- an O vacancy holding one H in amorphous In-Ga-Zn oxide (In:Ga:Zn = 1:1:4), mean over sites: HISS (remark: a learned potential made the glass; not checked against measurements; leaves out levels buried in the valence band, so may be too shallow; some of its traps are shallow in r2SCAN, and may ionise in a larger cell) filled KS defect level referenced to the conduction-band minimum, charge -1 -1.24 eV
- substitutional H on an O site in amorphous indium zinc oxide (In/Zn = 5/1), mean over sites: DD-PBE0 (remark: a learned potential made the glass; not checked against measurements; leaves out levels buried in the valence band, so may be too shallow; some of its traps are shallow in r2SCAN, and may ionise in a larger cell) filled KS defect level referenced to the conduction-band minimum, charge -1 -1.11 eV
- V_O in amorphous In-Ga-Zn-O (In:Ga:Zn = 1:3:6 at. ratio), mean over 12 sites with 1 Ga + 3 Zn around the O site: HSE06 (remark: a learned potential made the glass; probably too shallow; leaves out levels buried in the valence band; some of its traps are shallow in r2SCAN, and may ionise in a larger cell) filled KS defect level referenced to the conduction-band minimum, charge 0 -1.59 eV
- H at an interstitial site in amorphous In-Ga-Zn oxide (In:Ga:Zn = 2:2:1 at. ratio), mean over sites: HSE06 (remark: a learned potential made the glass; not checked against measurements; leaves out levels buried in the valence band, so may be too shallow; some of its traps are shallow in r2SCAN, and may ionise in a larger cell) filled Kohn-Sham defect level relative to the conduction band minimum (charge -1, as a hydroxyl beside two trapped electrons) -0.97 eV
- interstitial H in amorphous Ga2O3, mean over sites: DD-PBE0 (remark: a learned potential made the glass; not checked against measurements; leaves out levels buried in the valence band, so may be too shallow; some of its traps are shallow in r2SCAN, and may ionise in a larger cell) filled Kohn-Sham defect level relative to the conduction band minimum (charge -1, as a hydroxyl beside two trapped electrons) -3.15 eV
- H at an interstitial site in amorphous In-Ga-Zn oxide (In:Ga:Zn = 3:2:1 at. ratio), mean over sites: HSE06 (remark: a learned potential made the glass; not checked against measurements; leaves out levels buried in the valence band, so may be too shallow; some of its traps are shallow in r2SCAN, and may ionise in a larger cell) filled Kohn-Sham defect level relative to the conduction band minimum (charge -1, as a hydroxyl beside two trapped electrons) -0.70 eV
- oxygen vacancy point defect in non-crystalline InGaZnO4, mean over sites: HSE06 (remark: a learned potential made the glass; probably too shallow; leaves out levels buried in the valence band, so may be too shallow; some of its traps are shallow in r2SCAN, and may ionise in a larger cell) filled KS defect level referenced to the conduction-band minimum, charge 0 -1.27 eV
- an O vacancy in amorphous In-Ga oxide (In:Ga = 3:1), mean over 7 sites with 3 In + 1 Ga around the O site: HSE06 (remark: a learned potential made the glass; probably too shallow; leaves out levels buried in the valence band; some of its traps are shallow in r2SCAN, and may ionise in a larger cell) filled KS defect level referenced to the conduction-band minimum, charge 0 -0.88 eV
- an O vacancy in amorphous In-Zn oxide (In:Zn = 1:3), mean over sites: HISS (remark: a learned potential made the glass; leaves out levels buried in the valence band, so may be too shallow; some of its traps are shallow in r2SCAN, and may ionise in a larger cell) filled KS defect level referenced to the conduction-band minimum, charge 0 -1.28 eV
- oxygen vacancy in amorphous In–Ga–O (In:Ga = 1:2), mean over sites: DD-PBE0 (remark: a learned potential made the glass; may be too deep; leaves out levels buried in the valence band, so may be too shallow; some of its traps are shallow in r2SCAN, and may ionise in a larger cell) filled KS defect level referenced to the conduction-band minimum, charge 0 -2.67 eV
- V_O in amorphous In-Ga-Zn-O (In:Ga:Zn = 4:2:3 at. ratio), mean over sites: HSE06 (relaxed in HSE06) (remark: a learned potential made the glass; probably too shallow; leaves out levels buried in the valence band, so may be too shallow; some of its traps are shallow in r2SCAN, and may ionise in a larger cell) filled KS defect level referenced to the conduction-band minimum, charge 0 -1.19 eV
- an O vacancy in amorphous Ga-Zn oxide (Ga:Zn = 2:1), mean over 4 sites with 2 Ga + 2 Zn around the O site: HSE06 (remark: a learned potential made the glass; probably too shallow; leaves out levels buried in the valence band) filled KS defect level referenced to the conduction-band minimum, charge 0 -2.28 eV
- an O vacancy holding one H in amorphous In-Ga-Zn oxide (In:Ga:Zn = 3:1:1), mean over 4 sites with 2 In + 2 Zn around the site: HSE06 (remark: a learned potential made the glass; not checked against measurements; leaves out levels buried in the valence band; some of its traps are shallow in r2SCAN, and may ionise in a larger cell) filled KS defect level referenced to the conduction-band minimum, charge -1 -0.41 eV
- interstitial H in non-crystalline Ga-Zn oxide of metal ratio Ga:Zn = 1:2, mean over sites: HSE06 (remark: a learned potential made the glass; not checked against measurements; leaves out levels buried in the valence band, so may be too shallow; some of its traps are shallow in r2SCAN, and may ionise in a larger cell) filled Kohn-Sham defect level relative to the conduction band minimum (charge -1, as a hydroxyl beside two trapped electrons) -1.18 eV
- an O vacancy in amorphous In-Ga-Zn oxide (In:Ga:Zn = 5:1:6), mean over sites: HISS (remark: a learned potential made the glass; leaves out levels buried in the valence band, so may be too shallow; some of its traps are shallow in r2SCAN, and may ionise in a larger cell) filled KS defect level referenced to the conduction-band minimum, charge 0 -1.46 eV
- V_O in amorphous In-Ga-Zn-O (In:Ga:Zn = 1:2:1 at. ratio), mean over 4 sites with 1 In + 2 Ga + 1 Zn around the O site: HSE06 (remark: a learned potential made the glass; probably too shallow; leaves out levels buried in the valence band) filled KS defect level referenced to the conduction-band minimum, charge 0 -1.73 eV
- an O vacancy in amorphous In-Ga-Zn oxide (In:Ga:Zn = 2:1:1), mean over sites: DD-PBE0 (remark: a learned potential made the glass; may be too deep; leaves out levels buried in the valence band, so may be too shallow; some of its traps are shallow in r2SCAN, and may ionise in a larger cell) filled KS defect level referenced to the conduction-band minimum, charge 0 -2.03 eV
- oxygen vacancy in amorphous Ga–Zn–O (Ga:Zn = 1:1), mean over sites: r2SCAN (remark: a learned potential made the glass; probably too shallow; leaves out levels buried in the valence band, so may be too shallow) filled KS defect level referenced to the conduction-band minimum, charge 0 -1.39 eV
- V_OH defect (one H inside an O vacancy) in a-In-Ga-Zn-O with In:Ga:Zn = 2:3:1, mean over 3 sites with 1 In + 2 Ga + 1 Zn around the site: HSE06 (remark: a learned potential made the glass; not checked against measurements; leaves out levels buried in the valence band; some of its traps are shallow in r2SCAN, and may ionise in a larger cell) filled KS defect level referenced to the conduction-band minimum, charge -1 -1.09 eV
- substitutional H on an O site in amorphous indium gallium oxide (In/Ga = 1/5), mean over sites: DD-PBE0 (remark: a learned potential made the glass; not checked against measurements; leaves out levels buried in the valence band, so may be too shallow; some of its traps are shallow in r2SCAN, and may ionise in a larger cell) filled KS defect level referenced to the conduction-band minimum, charge -1 -2.46 eV
- oxygen vacancy in amorphous Ga–Zn–O (Ga:Zn = 5:1), mean over 17 sites with 3 Ga around the O site: HSE06 (remark: a learned potential made the glass; probably too shallow; leaves out levels buried in the valence band) filled KS defect level referenced to the conduction-band minimum, charge 0 -2.39 eV
- H at an interstitial site in amorphous In-Ga-Zn oxide (In:Ga:Zn = 4:1:1 at. ratio), mean over sites: HSE06 (relaxed in HSE06) (remark: a learned potential made the glass; not checked against measurements; leaves out levels buried in the valence band, so may be too shallow; some of its traps are shallow in r2SCAN, and may ionise in a larger cell) filled Kohn-Sham defect level relative to the conduction band minimum (charge -1, as a hydroxyl beside two trapped electrons) -0.84 eV
- V_O in amorphous In-Ga-Zn-O (In:Ga:Zn = 1:4:1 at. ratio), mean over sites: r2SCAN (remark: a learned potential made the glass; probably too shallow; leaves out levels buried in the valence band, so may be too shallow; some of its traps are shallow in r2SCAN, and may ionise in a larger cell) filled KS defect level referenced to the conduction-band minimum, charge 0 -1.28 eV
- V_O in amorphous In-Ga-Zn-O (In:Ga:Zn = 1:3:2 at. ratio), mean over sites: DD-PBE0 (remark: a learned potential made the glass; may be too deep; leaves out levels buried in the valence band, so may be too shallow) filled KS defect level referenced to the conduction-band minimum, charge 0 -2.88 eV